DFT results

| crystal | system | theory | remark | electron barrier shift (positive for an increase in effective work function) [eV] |
|---|---|---|---|---|
| nitrogen vacancy in a TiN(001)/a-Al$_2$O$_3$/TiN(001) electrode stack | electrode side of interface 1, 4.2 Å from the interface, 6 Ti neighbours, 8.6×10¹³ /cm² | LAK | one site in one model; only its sign was checked against measurements | 0.02 |
| H interstitial in a stack of amorphous HfO$_2$ between two TaN(001) electrodes with 4.8 more O per nm² | N = 8.0×10¹³ cm⁻², 1.8 Å from the electrode's outermost plane at interface 1 | DFT (PBEsol) | one site in one model; only its sign was checked against measurements | 0.07 |
| interstitial F in a stack of monoclinic HfO2(010) between TiN(001) electrodes with 7.5 more O per nm² | 0.6 Å from the electrode's outer plane at interface 1, 9.4×10¹³ per cm² | DFT (r2SCAN) | one site in one model; includes a wider rearrangement of the stack; only its sign was checked against measurements | 0.16 |
| Cl replacing O in the TiN(001)/m-ZrO$_2$(010)/TiN(001) stack with 5.5 additional O per square nanometre | interface 1, 2.1 Å from the electrode's outermost plane, site bonded to 1 Ti and 2 Zr, 9.2×10¹³ /cm² | LAK | one site in one model; only its sign was checked against measurements | -0.07 |
| H substituting for O in a stack of monoclinic HfO$_2$(010) sandwiched between Mo(110) electrodes with 5.6 extra O atoms/nm² | interface 1, 1.8 Å from the electrode's outermost plane, site bonded to 2 Hf and 1 Mo, 9.4×10¹³ /cm² | LAK | one site in one model; only its sign was checked against measurements | -0.09 |
| substitutional La_Hf defect in an o-Hf$_{0.5}$Zr$_{0.5}$O$_2$ stack with TiN(111) contacts on both sides and 5.6×10¹⁴ cm⁻² of additional O | interface 1, 2.8 Å from the electrode's outer plane, site bound to 7 O, 6.3×10¹³ /cm² | hybrid DFT (HSE06) | one site in one model; run without spin; only its sign was checked against measurements | 0.14 |
| interstitial B in a stack of amorphous SiO2 between Ru(0001) electrodes with 1.1 more O per nm² | 1.4 Å from the electrode's outer plane at interface 1, 10.5×10¹³ per cm² | DFT (PBEsol) | one site in one model; only its sign was checked against measurements | -0.32 |
| C on O's site in a stack of monoclinic HfO2(001) between Ti3AlC(001) electrodes | 1.5 Å from the electrode's outer plane at interface 1, at a site bonded to 2 Hf + 1 Ti, 7.5×10¹³ per cm² | hybrid DFT (HSE06) | one site in one model; the defect moves or rebonds away from this site; run without spin; only its sign was checked against measurements | 0.17 |